Simulation summary

Task: estimate the HSE result for K2PbO3 (Cmcm).
Answer: computed E_gap 2.62 eV

Task: estimate the LDA (VWN) result for CaZrO3 (Pm-3m, cubic) (constrained to the CaTiO3 lattice).
Answer: computed E_gap 3.34 eV